Relaxed structures from a DFT study of Al on Ga's site at the As core of the 30° Shockley partial in GaAs (F-43m)

They can include metastable forms and reference structures, such as a clean host or a free molecule. Learned potentials proposed many of the starting structures, and made any amorphous part.

The defect in the dipole's cell (AlAs288Ga287, charge -2), relaxed in r2SCAN:
576
Lattice="21.4436 -19.6645 0.9696 20.3312 19.6645 -0.8532 0 0 16.0337" pbc="T T T"
As 12.495 9.402 -0.368
Ga 28.73 10.255 -0.278
As 17.19 6.125 -0.192
As 24.154 6.128 -0.154
Ga 19.509 6.939 -0.156
Ga 26.459 6.95 -0.205
As 19.491 9.394 -0.166
As 26.433 9.402 -0.205
Ga 14.828 10.211 -0.239
Ga 21.809 10.214 -0.157
As 14.857 12.673 -0.209
Ga 24.216 3.675 -0.103
As 21.82 12.669 -0.119
Ga 17.19 13.485 -0.133
Ga 24.135 13.496 -0.142
As 24.175 15.949 -0.066
As 17.255 15.941 -0.047
Ga 19.588 16.775 -0.019
As 12.837 -0.431 0.092
Ga 15.112 0.384 0.072
Ga 26.861 -2.857 0.231
Ga 12.932 -2.875 0.291
As 31.644 -3.585 0.39
Ga 10.712 -6.172 0.52
Ga 31.625 -6.068 0.489
As 10.671 -3.752 0.534
As 8.399 -6.977 0.612
Ga 6.155 -2.87 0.731
Ga 34.001 -2.808 0.859
As 6.286 -0.411 0.858
Ga 4.018 0.413 0.972
As 41.217 -0.426 1.096
Ga 38.933 0.411 1.158
As 4.233 2.875 1.204
As 34.161 -0.366 1.279
Ga 6.592 3.682 1.264
As 6.641 6.145 1.36
Ga 34.489 3.748 1.505
As 34.528 6.189 1.535
Ga 8.988 6.925 1.537
As 11.376 2.766 1.647
Ga 11.329 10.251 1.608
As 32.189 2.997 1.673
As 13.675 6.101 1.711
Ga 29.909 7.005 1.673
As 29.894 9.442 1.697
Ga 13.698 3.627 1.781
Ga 27.678 3.683 1.847
As 27.623 6.138 1.79
Ga 16 6.928 1.796
As 15.996 9.391 1.778
As 22.965 9.393 1.843
Ga 18.322 10.207 1.834
Ga 25.275 10.214 1.809
As 25.275 12.663 1.847
As 18.43 2.852 1.897
As 25.382 2.857 1.905
Ga 20.738 3.669 1.911
As 20.679 6.123 1.856
Ga 22.991 6.94 1.85
As 18.342 12.666 1.873
Ga 20.664 13.488 1.893
As 23.221 -0.42 2.039
As 30.042 -0.407 1.95
Ga 11.512 0.301 2.045
Ga 18.58 0.401 2.045
Ga 25.519 0.404 2.003
As 20.716 15.944 1.978
Ga 23.038 16.78 1.96
As 16.297 -0.423 2.083
As 18.731 -16.79 2.208
Ga 21.046 -15.962 2.175
As 21.11 -13.505 2.249
As 21.044 -3.687 2.182
Ga 16.394 -2.874 2.206
Ga 23.354 -2.871 2.185
Ga 16.501 -12.668 2.311
Ga 23.433 -12.688 2.258
As 16.505 -10.22 2.333
As 23.453 -10.23 2.285
Ga 18.813 -9.405 2.288
Ga 25.778 -9.416 2.327
As 18.791 -6.954 2.269
As 25.77 -6.958 2.301
Ga 14.157 -6.146 2.347
Ga 21.101 -6.139 2.252
As 14.104 -3.701 2.29
As 28.053 -3.679 2.278
Ga 30.373 -2.821 2.316
Ga 28.095 -6.135 2.371
Ga 32.169 0.656 2.374
As 30.451 -10.259 2.473
Ga 11.881 -9.432 2.459
As 11.868 -6.999 2.491
As 32.794 -6.935 2.529
Ga 7.248 -6.171 2.636
Ga 9.554 -2.868 2.581
As 7.266 -3.736 2.703
Ga 35.136 -6.152 2.753
As 35.191 -3.693 2.841
Ga 37.548 -2.892 2.936
Al 7.49 0.382 2.884
As 2.841 -0.418 2.959
Ga 0.559 0.415 3.02
As 37.787 -0.438 3.145
Ga 35.506 0.365 3.244
As 9.636 -0.565 3.292
As 7.756 2.834 3.275
As 35.616 2.854 3.459
Ga 10.138 3.571 3.573
As 10.157 6.065 3.576
Ga 33.381 6.993 3.56
As 12.493 9.399 3.64
Ga 31.083 3.851 3.688
As 31.051 6.264 3.68
Ga 12.484 6.918 3.685
Ga 28.738 10.227 3.726
As 14.928 2.827 3.824
As 28.841 2.863 3.839
As 17.187 6.12 3.815
Ga 26.463 6.95 3.8
As 19.489 9.391 3.841
As 26.433 9.398 3.801
Ga 14.824 10.214 3.769
As 14.847 12.679 3.801
As 21.916 2.852 3.925
Ga 17.238 3.663 3.879
Ga 24.216 3.671 3.904
As 24.158 6.124 3.852
Ga 19.506 6.935 3.852
Ga 21.806 10.21 3.85
As 21.816 12.665 3.888
Ga 17.18 13.486 3.879
Ga 24.13 13.49 3.864
As 24.17 15.945 3.942
Ga 22.06 0.4 4.034
Ga 28.913 0.382 3.975
As 17.235 15.942 3.973
Ga 19.566 16.775 3.994
As 12.849 -0.445 4.108
As 19.77 -0.419 4.051
As 26.629 -0.421 4.05
Ga 15.123 0.374 4.082
As 22.185 -16.786 4.172
Ga 17.579 -15.966 4.23
Ga 24.519 -15.96 4.18
As 17.578 -3.693 4.207
As 24.532 -3.692 4.213
Ga 19.876 -2.871 4.177
Ga 26.848 -2.866 4.247
As 17.641 -13.507 4.297
As 24.587 -13.501 4.264
Ga 19.953 -12.686 4.262
Ga 26.923 -12.689 4.325
As 19.968 -10.229 4.289
As 26.952 -10.224 4.346
Ga 15.351 -9.41 4.35
Ga 22.285 -9.413 4.286
As 15.331 -6.966 4.335
As 22.268 -6.958 4.266
Ga 17.632 -6.142 4.276
Ga 24.588 -6.146 4.289
Ga 12.951 -2.885 4.308
As 13.051 -10.24 4.437
As 29.299 -6.934 4.402
As 31.659 -3.584 4.395
Ga 29.287 -9.41 4.45
Ga 10.72 -6.21 4.526
Ga 31.63 -6.068 4.494
As 10.689 -3.788 4.538
As 8.402 -7 4.615
Ga 6.151 -2.881 4.733
Ga 34.04 -2.846 4.851
As 6.26 -0.414 4.866
Ga 32.254 0.651 4.857
Ga 3.993 0.419 4.985
As 41.156 -0.423 5.123
Ga 38.869 0.411 5.199
As 4.227 2.878 5.213
As 34.375 -0.432 5.274
Ga 6.587 3.682 5.263
As 6.638 6.144 5.369
Ga 34.511 3.752 5.484
As 34.536 6.19 5.544
Ga 8.986 6.92 5.542
As 32.227 2.976 5.637
Ga 11.327 10.25 5.615
As 11.373 2.76 5.662
As 13.672 6.095 5.717
Ga 29.904 7.006 5.713
As 29.895 9.438 5.72
Ga 13.707 3.621 5.785
Ga 27.669 3.684 5.826
As 27.617 6.138 5.799
Ga 16 6.924 5.802
As 15.994 9.386 5.783
Ga 18.321 10.202 5.842
Ga 25.272 10.202 5.816
As 30.241 -0.35 5.945
As 18.439 2.852 5.902
As 25.375 2.856 5.915
Ga 20.745 3.669 5.919
As 20.681 6.122 5.862
Ga 22.992 6.936 5.855
As 22.962 9.388 5.85
As 25.264 12.649 5.853
As 18.34 12.659 5.878
Ga 20.661 13.483 5.899
Ga 18.618 0.402 6.044
Ga 25.484 0.402 6.041
As 20.708 15.938 5.98
Ga 23.024 16.777 5.961
As 16.346 -0.431 6.069
As 23.198 -0.423 6.067
Ga 11.621 0.322 6.105
As 18.714 -16.789 6.221
Ga 21.032 -15.959 6.187
As 21.043 -3.689 6.197
Ga 16.422 -2.882 6.21
Ga 23.351 -2.874 6.198
As 21.103 -13.502 6.26
Ga 16.506 -12.668 6.318
Ga 23.426 -12.681 6.268
As 16.507 -10.22 6.346
As 23.452 -10.223 6.294
Ga 18.815 -9.406 6.3
Ga 25.779 -9.408 6.338
As 18.792 -6.956 6.284
As 25.776 -6.948 6.31
Ga 21.101 -6.141 6.265
As 14.138 -3.725 6.284
As 28.075 -3.658 6.283
Ga 30.401 -2.784 6.314
Ga 14.176 -6.17 6.352
Ga 28.105 -6.121 6.378
As 30.45 -10.263 6.481
Ga 11.893 -9.472 6.462
As 11.895 -7.05 6.477
As 32.79 -6.936 6.54
Ga 7.238 -6.204 6.634
Ga 9.553 -3.034 6.592
As 7.236 -3.768 6.71
Ga 35.13 -6.151 6.772
As 35.174 -3.691 6.876
Ga 7.334 0.406 6.923
Ga 37.525 -2.88 6.957
As 2.812 -0.421 6.954
Ga 0.544 0.42 7.014
As 9.52 -0.632 7.168
As 37.702 -0.419 7.199
Ga 35.409 0.444 7.333
As 7.753 2.834 7.278
As 35.597 2.902 7.483
Ga 10.153 3.572 7.594
As 10.153 6.064 7.584
Ga 33.379 6.98 7.576
As 12.492 9.398 7.646
Ga 31.084 3.729 7.676
As 31.071 6.179 7.681
Ga 12.485 6.918 7.691
Ga 28.729 10.231 7.734
As 14.943 2.838 7.829
As 28.812 2.885 7.838
As 17.192 6.125 7.822
Ga 26.458 6.941 7.812
As 19.489 9.392 7.85
As 26.431 9.391 7.81
Ga 14.826 10.208 7.776
As 14.853 12.67 7.807
Ga 28.998 0.441 7.91
As 21.915 2.851 7.937
Ga 17.253 3.67 7.884
Ga 24.217 3.672 7.914
As 24.153 6.124 7.862
Ga 19.511 6.937 7.859
Ga 21.806 10.208 7.859
As 21.81 12.662 7.896
Ga 17.185 13.483 7.884
Ga 24.123 13.482 7.87
As 24.145 15.934 7.944
As 26.699 -0.409 8.03
Ga 15.198 0.393 8.049
As 17.245 15.939 7.972
Ga 19.575 16.773 8.002
As 12.949 -0.464 8.073
As 19.751 -0.42 8.079
Ga 22.041 0.399 8.059
As 22.182 -16.783 8.178
Ga 17.577 -15.959 8.248
Ga 24.514 -15.953 8.187
As 17.576 -3.694 8.227
As 24.541 -3.684 8.221
Ga 19.874 -2.872 8.192
Ga 26.86 -2.857 8.249
As 17.639 -13.502 8.311
As 24.584 -13.497 8.271
Ga 19.951 -12.683 8.275
Ga 26.922 -12.693 8.335
As 19.97 -10.227 8.301
Ga 22.287 -9.41 8.297
As 22.273 -6.954 8.276
Ga 17.629 -6.145 8.291
Ga 24.593 -6.139 8.298
Ga 12.992 -2.918 8.29
As 26.951 -10.227 8.355
Ga 15.346 -9.418 8.364
As 15.328 -6.971 8.356
As 29.295 -6.935 8.411
As 31.643 -3.585 8.407
As 13.043 -10.244 8.464
Ga 29.285 -9.411 8.457
Ga 10.742 -6.301 8.499
Ga 31.624 -6.068 8.505
As 10.76 -3.896 8.494
As 8.399 -7.003 8.617
Ga 6.117 -2.9 8.737
Ga 34 -2.808 8.876
As 6.146 -0.427 8.88
Ga 3.907 0.435 8.99
As 41.191 -0.427 9.13
Ga 38.914 0.411 9.184
As 4.221 2.882 9.22
As 34.164 -0.365 9.298
Ga 6.593 3.67 9.28
As 6.638 6.136 9.379
Ga 34.49 3.747 9.53
As 34.529 6.188 9.567
Ga 8.986 6.922 9.553
Ga 11.329 10.249 9.624
As 9.572 -0.629 9.735
As 11.424 2.797 9.669
As 32.189 2.997 9.693
As 13.687 6.122 9.723
Ga 29.91 7.003 9.691
As 29.895 9.44 9.717
Ga 13.738 3.659 9.793
As 27.623 6.138 9.808
Ga 16.013 6.938 9.812
As 16 9.397 9.794
Ga 25.275 10.209 9.823
As 18.433 2.854 9.914
As 25.382 2.857 9.924
Ga 20.742 3.669 9.928
Ga 27.678 3.682 9.866
As 20.68 6.123 9.872
Ga 22.992 6.939 9.867
As 22.965 9.391 9.859
Ga 18.326 10.21 9.852
As 18.342 12.667 9.89
As 25.271 12.658 9.857
Ga 20.664 13.487 9.912
As 30.044 -0.407 9.968
Ga 11.768 0.37 10.019
Ga 25.52 0.404 10.025
As 20.712 15.942 9.994
Ga 23.031 16.775 9.977
As 16.293 -0.421 10.104
As 23.223 -0.419 10.067
Ga 18.581 0.403 10.069
As 18.723 -16.79 10.228
Ga 21.037 -15.958 10.196
As 21.047 -3.687 10.208
Ga 16.412 -2.873 10.225
Ga 23.356 -2.871 10.206
As 21.105 -13.503 10.269
Ga 16.501 -12.67 10.333
Ga 23.427 -12.684 10.28
As 23.451 -10.227 10.305
Ga 18.814 -9.407 10.311
Ga 25.776 -9.413 10.347
As 18.794 -6.955 10.296
As 25.769 -6.955 10.319
Ga 21.104 -6.14 10.274
As 14.124 -3.711 10.31
As 28.053 -3.678 10.296
Ga 30.373 -2.82 10.333
As 16.506 -10.221 10.359
Ga 14.163 -6.159 10.365
Ga 28.094 -6.135 10.388
Ga 9.573 -3.001 10.426
Ga 32.171 0.656 10.393
As 30.449 -10.262 10.487
Ga 11.884 -9.44 10.489
As 11.872 -7.006 10.521
As 32.793 -6.937 10.545
Ga 7.246 -6.19 10.639
As 7.26 -3.75 10.692
Ga 35.135 -6.153 10.77
Ga 7.504 0.394 10.77
As 35.19 -3.694 10.859
Ga 37.546 -2.893 10.957
As 2.817 -0.424 10.992
Ga 0.541 0.418 11.051
As 37.784 -0.44 11.174
Ga 35.504 0.363 11.269
As 7.804 2.819 11.274
As 35.616 2.851 11.482
Ga 10.183 3.585 11.606
As 10.163 6.074 11.588
Ga 33.378 7.006 11.589
Ga 31.084 3.854 11.708
As 31.051 6.269 11.701
Ga 12.492 6.926 11.703
As 12.496 9.404 11.656
Ga 28.741 10.24 11.742
As 14.929 2.851 11.844
As 17.191 6.125 11.833
Ga 26.465 6.956 11.818
As 26.436 9.406 11.818
Ga 14.827 10.218 11.787
As 14.85 12.682 11.819
As 21.914 2.854 11.945
As 28.842 2.865 11.858
Ga 17.247 3.668 11.898
Ga 24.216 3.673 11.922
As 24.159 6.128 11.87
Ga 19.51 6.938 11.869
As 19.493 9.394 11.858
Ga 21.81 10.213 11.868
As 21.823 12.669 11.903
Ga 17.183 13.487 11.898
Ga 24.139 13.494 11.88
As 24.188 15.948 11.948
Ga 28.915 0.384 11.993
As 17.24 15.943 11.992
Ga 19.573 16.774 12.017
As 12.782 -0.437 12.118
As 19.754 -0.417 12.08
As 26.632 -0.42 12.07
Ga 15.078 0.402 12.074
Ga 22.049 0.402 12.057
As 22.183 -16.784 12.189
Ga 24.519 -15.959 12.203
As 17.571 -3.687 12.237
As 24.534 -3.691 12.233
Ga 19.871 -2.869 12.199
Ga 17.577 -15.966 12.252
As 17.642 -13.508 12.319
As 24.587 -13.5 12.282
Ga 19.953 -12.686 12.284
Ga 26.923 -12.691 12.344
As 19.97 -10.23 12.31
Ga 22.286 -9.412 12.306
As 22.27 -6.958 12.286
Ga 17.627 -6.138 12.298
Ga 24.589 -6.144 12.308
Ga 12.938 -2.886 12.295
Ga 26.85 -2.865 12.266
As 26.952 -10.226 12.361
Ga 15.348 -9.403 12.373
As 15.324 -6.958 12.365
As 29.299 -6.935 12.418
As 31.659 -3.585 12.412
As 13.044 -10.222 12.476
Ga 29.288 -9.411 12.466
Ga 10.688 -6.128 12.509
Ga 31.63 -6.069 12.511
As 10.643 -3.67 12.512
As 8.395 -6.981 12.63
Ga 6.177 -2.888 12.745
As 6.385 -0.428 12.824
Ga 34.039 -2.848 12.87
Ga 4.083 0.41 12.95
Ga 32.253 0.652 12.877
As 41.163 -0.425 13.157
Ga 38.875 0.411 13.226
As 4.251 2.87 13.217
As 34.372 -0.434 13.295
Ga 6.61 3.664 13.282
As 6.649 6.133 13.375
Ga 34.51 3.753 13.503
As 34.537 6.193 13.563
Ga 8.991 6.924 13.561
Ga 11.329 10.251 13.634
As 11.394 2.798 13.685
As 32.227 2.977 13.655
As 13.681 6.116 13.738
Ga 29.905 7.021 13.731
As 29.891 9.457 13.74
Ga 13.715 3.648 13.813
Ga 27.67 3.691 13.843
As 27.619 6.147 13.817
Ga 16.007 6.936 13.821
As 16.001 9.396 13.801
Ga 25.277 10.215 13.835
As 18.43 2.855 13.925
As 25.376 2.859 13.932
Ga 20.74 3.669 13.938
As 20.681 6.123 13.881
Ga 22.993 6.94 13.873
As 22.967 9.394 13.868
Ga 18.327 10.209 13.859
As 18.35 12.666 13.895
As 25.276 12.665 13.872
Ga 20.672 13.49 13.917
As 30.242 -0.35 13.963
As 20.732 15.945 13.996
Ga 23.057 16.784 13.979
As 16.266 -0.416 14.092
As 23.197 -0.422 14.083
Ga 11.541 0.353 14.089
Ga 18.562 0.402 14.059
Ga 25.484 0.405 14.058
As 18.718 -16.79 14.24
Ga 21.037 -15.961 14.207
As 21.041 -3.688 14.216
Ga 16.387 -2.867 14.226
Ga 23.35 -2.872 14.216
As 21.106 -13.504 14.279
Ga 16.506 -12.664 14.337
Ga 23.429 -12.683 14.288
As 23.455 -10.225 14.313
Ga 18.814 -9.404 14.318
As 18.79 -6.954 14.302
As 25.778 -6.949 14.326
Ga 21.1 -6.14 14.282
As 14.094 -3.691 14.31
As 28.077 -3.659 14.301
Ga 30.402 -2.784 14.332
As 16.506 -10.217 14.365
Ga 25.781 -9.409 14.355
Ga 14.149 -6.138 14.368
Ga 28.107 -6.122 14.395
As 30.452 -10.26 14.495
Ga 11.87 -9.397 14.481
As 11.845 -6.951 14.499
As 32.791 -6.935 14.557
Ga 9.541 -2.853 14.598
Ga 7.249 -6.17 14.66
As 7.264 -3.736 14.73
Ga 35.131 -6.15 14.79
As 35.176 -3.691 14.894
Ga 7.496 0.393 14.893
Ga 37.529 -2.881 14.975
As 2.9 -0.416 14.953
Ga 0.608 0.414 15.022
As 9.644 -0.541 15.227
As 37.703 -0.421 15.219
As 7.761 2.842 15.3
Ga 35.41 0.443 15.351
As 35.6 2.901 15.498
Ga 10.144 3.583 15.618
As 10.156 6.074 15.6
Ga 33.373 6.998 15.583
Ga 31.084 3.734 15.692
As 31.07 6.185 15.696
Ga 12.485 6.923 15.714
Ga 28.999 0.443 15.926
As 14.929 2.837 15.854
As 28.813 2.888 15.854
Ga 17.238 3.668 15.907
As 26.7 -0.409 16.044
As 21.913 2.853 15.954
As 19.733 -0.418 16.081
Ga 22.028 0.4 16.067
As 22.199 -16.787 16.191
Ga 24.534 -15.967 16.202
As 17.558 -3.687 16.236
As 24.542 -3.685 16.237
Ga 19.86 -2.869 16.204
Ga 17.58 -15.96 16.264
As 17.641 -13.503 16.327
As 24.594 -13.506 16.284
Ga 19.954 -12.684 16.291
Ga 26.93 -12.698 16.344
As 19.972 -10.228 16.316
Ga 22.288 -9.41 16.313
As 22.274 -6.955 16.291
Ga 17.617 -6.137 16.302
Ga 24.594 -6.14 16.313
As 26.954 -10.231 16.368
Ga 15.34 -9.404 16.376
As 15.313 -6.957 16.364
As 29.296 -6.936 16.428
As 13.033 -10.221 16.463
Ga 29.287 -9.412 16.474
